Computed values

## rhodium interstitial in amorphous MgAl2O4, charge state +2, averaged over the lowest-energy site in each cell
r2SCAN results
remark: this method missed its lab check; a learned potential made the glass
shortest Rh–X distance (X = any atom): 2.02 angstrom